Computed values

formation of the weakly bound complex GaH$_3$⁺ plus free C$_2$H$_4$ and 2 outgoing electrons by electron impact on gas-phase GaH$_3$(C$_2$H$_4$) by CCSD(T)//ωB97X-D3(BJ) (remark: not checked against measurements) => thermodynamic threshold (T = 0 K) 10.61 eV
e + TaCl$_5$(AsH$_3$) → Cl + TaCl$_4$(AsH$_3$)+ + 2e (dissociative ionization, gas phase) by PBE0-D3(BJ)//ωB97X-D3(BJ) (remark: not checked against measurements) => thermodynamic threshold (T = 0 K) 10.45 eV
gas-phase dissociative electron attachment e⁻ + PhNHMe → C6H6N⁻ (SMILES [NH]c1ccccc1) + CH3, parent molecule: N-methylaniline by CCSD(T)//ωB97X-D3(BJ) (remark: not checked against measurements) => thermodynamic threshold (T = 0 K) 1.44 eV
the gas-phase dissociative ionization e⁻ + AsH2(vinyl) → AsH2⁺ + C2H3 + 2 e⁻ by r2SCAN-D4//ωB97X-D3(BJ) (remark: not checked against measurements) => thermodynamic threshold (T = 0 K) 12.48 eV
the gas-phase dissociative ionization e⁻ + AlMe3(PH3) → AlMe3⁺ + PH3 + 2 e⁻ by r2SCAN-D4//ωB97X-D3(BJ) (remark: not checked against measurements) => thermodynamic threshold (T = 0 K) 9.11 eV
gas-phase ion-pair formation e⁻ + Mo(iPr)F5 → MoF5⁻ + iPr⁺ + e⁻ by r2SCAN-D4//ωB97X-D3(BJ) (remark: not checked against measurements) => thermodynamic threshold (T = 0 K) 5.75 eV
gas-phase dissociative electron attachment e⁻ + InH3(PMe3) → InH2(PMe3)⁻ + H by B2GP-PLYP-D3(BJ)//ωB97X-D3(BJ) (remark: not checked against measurements) => thermodynamic threshold (T = 0 K) 2.17 eV
gas-phase dissociative electron attachment e⁻ + Ge(OH)(OtBu) → Ge(OtBu)⁻ + OH by B2GP-PLYP-D3(BJ)//ωB97X-D3(BJ) (remark: not checked against measurements) => thermodynamic threshold (T = 0 K) 3.91 eV
gas-phase dissociative electron attachment e⁻ + GeH2(iBu) → GeH(iBu) + H⁻ by B2GP-PLYP-D3(BJ)//ωB97X-D3(BJ) (remark: not checked against measurements) => thermodynamic threshold (T = 0 K) 1.83 eV
Cl-loss channel forming HfCl$_3$(OH$_2$)⁻ in DEA to gaseous HfCl$_4$(OH$_2$) by ωB97M-V//ωB97X-D3(BJ) (remark: not checked against measurements) => thermodynamic threshold (T = 0 K) 4.04 eV
reaction CH$_2$FI(g) + e⁻ → CH$_2$F⁺(g) + I⁻(g) + e⁻ by B2GP-PLYP-D3(BJ)//ωB97X-D3(BJ) (remark: not checked against measurements) => thermodynamic threshold (T = 0 K) 8.28 eV
gas-phase ion-pair formation e⁻ + InMe(nPr) → In(nPr)⁺ + CH3⁻ + e⁻ by B2GP-PLYP-D3(BJ)//ωB97X-D3(BJ) (remark: not checked against measurements) => thermodynamic threshold (T = 0 K) 7.91 eV
O-loss channel forming TaCl$_2$⁻ in DEA to gaseous TaOCl$_2$ by CCSD(T)//ωB97X-D3(BJ) (remark: not checked against measurements; a ground state's spin is unsure) => thermodynamic threshold (T = 0 K) 6.52 eV
gas-phase DEA reaction BFBr$_2$ + e⁻ → BFBr + Br⁻ by PBE0-D3(BJ)//ωB97X-D3(BJ) (remark: not checked against measurements) => thermodynamic threshold (T = 0 K) 1.00 eV
gas-phase dissociative ionization e⁻ + GaMe3(PMe3) → GaMe2(PMe3)⁺ + CH3 + 2 e⁻ by B2GP-PLYP-D3(BJ)//ωB97X-D3(BJ) (remark: not checked against measurements) => thermodynamic threshold (T = 0 K) 7.80 eV
gas-phase dissociative ionization e⁻ + Mo(O)MeCl → MoMeCl⁺ + O + 2 e⁻ by PBE0-D3(BJ)//ωB97X-D3(BJ) (remark: not checked against measurements) => thermodynamic threshold (T = 0 K) 14.45 eV
the gas-phase dissociative electron attachment e⁻ + Si2H5 → SiH2 + SiH3⁻ by ωB97M-V//ωB97X-D3(BJ) (remark: not checked against measurements) => thermodynamic threshold (T = 0 K) 0.86 eV
gas-phase dissociative ionization e⁻ + AlH(OMe)2 → Al(OMe)2 + H⁺ + 2 e⁻ by r2SCAN-D4//ωB97X-D3(BJ) (remark: not checked against measurements) => thermodynamic threshold (T = 0 K) 17.09 eV
gas-phase dissociative ionization e⁻ + HfCp(OH)2 → HfCp(OH)⁺ + OH + 2 e⁻ by ωB97M-V//ωB97X-D3(BJ) (remark: not checked against measurements) => thermodynamic threshold (T = 0 K) 11.54 eV
reaction HfO(OH)$_2$(g) + e⁻ → Hf(OH)$_2$⁺(g) + O⁻(g) + e⁻ by ωB97M-V//ωB97X-D3(BJ) (remark: not checked against measurements) => thermodynamic threshold (T = 0 K) 11.97 eV
gas-phase DEA reaction RhBr(CO) + e⁻ → Rh(CO) + Br⁻ by CCSD(T)//ωB97X-D3(BJ) (remark: not checked against measurements) => thermodynamic threshold (T = 0 K) -0.50 eV
gas-phase dissociative ionization e⁻ + SH(OiPr) → S(OiPr) + H⁺ + 2 e⁻ by ωB97M-V//ωB97X-D3(BJ) (remark: not checked against measurements) => thermodynamic threshold (T = 0 K) 16.67 eV
gas-phase EI fragmentation AlCl2(NH2) + e⁻ → [AlCl(NH2)]⁺ + Cl + 2e⁻ by B2GP-PLYP-D3(BJ)//ωB97X-D3(BJ) (remark: not checked against measurements) => thermodynamic threshold (T = 0 K) 12.31 eV
the gas-phase ion-pair formation e⁻ + SnMe3(OSiMe3) → SnMe3⁺ + OSiMe3⁻ + e⁻ by ωB97M-V//ωB97X-D3(BJ) (remark: not checked against measurements) => thermodynamic threshold (T = 0 K) 7.75 eV